DFT results

With r2SCAN, we obtain for an O atom (neighbours Ga at 1.85 Å (which has 4 O), Zn at 1.93 Å (3 O), Ga at 2.01 Å (4 O); 2.54 Å from the defect) at an O vacancy holding one H (charge 0; as H on metal; the missing O was bonded to 2 Ga and 1 Zn; nearest metals Ga at 1.8 Å, Ga at 2.0 Å, Zn at 2.1 Å, Ga at 2.9 Å and Ga at 3.6 Å) in amorphous In-Ga-Zn-O (In:Ga:Zn = 1:4:1) (remark: not checked against measurements; a learned potential made the glass; it may ionize in a larger cell; this form is never the stable one in HSE06) a ¹⁷O a_iso of -109 MHz, a ¹⁷O hyperfine principal value (smallest in magnitude) of -103 MHz, a principal ¹⁷O hyperfine coupling constant of intermediate magnitude of -103 MHz and a ¹⁷O hyperfine principal value (largest in magnitude) of -121 MHz.
With r2SCAN+rVV10, we obtain for dual cation-doped m-HfO₂ (P21/c) with Y on 6.25% and Sc on 6.25% of cation sites and charge-compensating vacancies on 3.12% of O sites (unstressed, disorder represented by a single Hf₂₈Y₂Sc₂O₆₂ quasirandom cell) an angle between the a and c axes of the monoclinic cell (β) of 99.1 degrees and a unit-cell volume per cation site of 34.65 Å³.
With harmonic transition-state theory on RPBE//rev-vdW-DF2, we obtain for the bimolecular surface reaction of Al(CH₃)₃Cl and MoCl₃ adsorbates to Al(CH₃)₂Cl and Mo(CH₃)Cl₃ adsorbates on the (111) face of molybdenum (remark: the barrier may be far too high, as the path may not begin at the reactant's lowest pose; only an estimate, as no saddle converged) a log10 of the forward rate constant in s⁻¹ at 200 °C, per site at unit coverages of -15.2, a log10 of the forward rate constant in s⁻¹ at 300 °C, per site at unit coverages of -10.3, a log10 of the forward rate constant in s⁻¹ at 400 °C, per site at unit coverages of -6.8 and a lg(k_rev/s⁻¹) at 300 °C, site-normalised, unit coverages of -13.1.
With PBEsol, we obtain for HfO₂ (polar orthorhombic Pca2₁) doped with Al on 6.25% of the cation sublattice and charge-balanced by vacancies on 1.56% of O sites (ε_biax = -3%, (001) film, one Hf₃₀Al₂O₆₃ SQS, monodomain, axes: 1 long, 3 along P (P = 0 in fluorite)) (remark: not checked against measurements) a piezoelectric tensor component e33 of 0.05 C m⁻², a piezoelectric tensor component e31 of 0.18 C m⁻², a piezoelectric tensor component e32 of -1.50 C m⁻², a piezoelectric tensor component e15 of 0.21 C m⁻² and a piezoelectric tensor component e24 of 1.10 C m⁻².
Calculations on the band of the in-plane vibration of H bonded to three Ru (2 modes per cell) at the reacting site before the step Cl* + H* → HCl (earlier: HCl dissociates at a bond to H) on bare Ru(0001) surface (simulation cell of 1.0 nm²) with r2SCAN+rVV10 (remark: such values missed their lab check in r2SCAN+rVV10) yield a harmonic band position averaged over modes with intensities as weights of 802 cm⁻¹ and a harmonic frequency ω of the deuterated analog (D for H) of 567 cm⁻¹.
With ωB97M-V/SMD//B3LYP-D4 with 12 explicit outer waters plus a DLPNO-CCSD(T) correction found without them, we obtain for the aqueous equilibrium [MoO2(O2)(H2O)2] + H2O2 ⇌ [MoO(O2)2(H2O)2] + H2O (ligand, in any protonation state: peroxide) (remark: not checked against measurements, and ωB97M-V/SMD's mean absolute error on binding constants is 1.8 log units) a log_10 K (25 °C) of 6.7.
Calculations on a Cl atom (in Cl2Si; bonded to Si, and to Co of the surface) of reacted Si2Cl6 (split into Cl3Si2 (on Co) and 3 × Cl (on Co)) on pristine Co(0001) (surface coverage 1.19 nm⁻²) with r2SCAN on r2SCAN+rVV10 geometries (remark: other products may be lower) yield a ground-state Bader charge of Cl of -0.71 e, a final-state partial charge on Cl from Bader analysis, including the charge of the core hole of -0.08 e and an adsorbate's uptake of Bader electrons in response to core ionisation (overstates the charge transfer) of 0.78.
With PBEsol ΔSCF on r2SCAN+rVV10 geometries, we obtain for an Ir atom (in C10H14IrO4; bonded to 3 O, and to 3 O of the surface) of the adsorbed product of the step O-H* + Ir(acac)3 → O-Ir(acac)2* + Hacac on hydroxylated α-Al₂O₃(0001) surface with 15.3 bridging OH groups per nm² (surface coverage 0.73 nm⁻²) (remark: not checked against measurements; the product may have lower forms; less sure for a transition metal in a compound) a core-level Ir 4f7/2 binding-energy shift (relative to Ir bonded to 6 O in gaseous Ir(acac)3) of -0.86 eV.